| compound | space group | case | theory | result |
|---|---|---|---|---|
| HfPdCuIn | F-43m | - | hybrid DFT (HSE06) | density of electronic states g(E) within roughly 0.2 eV on either side of the Fermi level 0.273 states/eV per atom; mean carrier speed at the Fermi energy 6.270 10⁵ m/s |
| Ni2SnSb | - | thin (010)-oriented layer, around 10 Å in thickness, indices relative to the ordered structure's axes, outermost Sn exchanged for Ge | hybrid DFT (HSE06) | density of electronic states g(E) within roughly 0.2 eV on either side of the Fermi level 0.355 states/eV per atom |